Task: estimate the DFT (r2SCAN) result for LiBiSe2 (Fd-3m).
Answer: density 6.37 g/cm^3, decomposition energy (negative if stable) -14 meV atom⁻¹ and E_coh 3.05 eV per atom

Task: estimate the optB86b-vdW result for tetragonal CaBiI (P4/nmm).
Answer: density 6.47 g/cm^3 and Fermi-level density of states 0.19 per eV per atom

Q: What does r²SCAN+rVV10 give for cubic Sr2YSbO6 (Fm-3m)?
A: The density is 5.63 g/cm^3, the decomposition energy (negative if stable) is 50 meV atom⁻¹ and the E_coh is 5.78 eV per atom.

Q: What does DFT (r2SCAN) give for rhombohedral RbBaTeCl (R3m)?
A: The density is 3.88 g/cm^3, the decomposition energy (negative if stable) is 86 meV atom⁻¹ and the E_coh is 3.67 eV per atom.